tetragonal Mg2Tl3F7 (space group I4/mmm)
functional: G0W0 with spin-orbit coupling
theoretical band-gap energy: 5.80 eV

BaFeBe2H8 (space group R-3m)
functional: r2SCAN
E_f: -0.13 eV per atom

orthorhombic AuLuSe2 (space group Pnma)
functional: r2SCAN+rVV10
E_f: -1.25 eV per atom

hexagonal RbBr (space group P63/mmc)
functional: r2SCAN+rVV10
E_f: -1.89 eV per atom
measured: RbBr (Fm-3m): formation enthalpy -95.82 kcal/mol (298 K)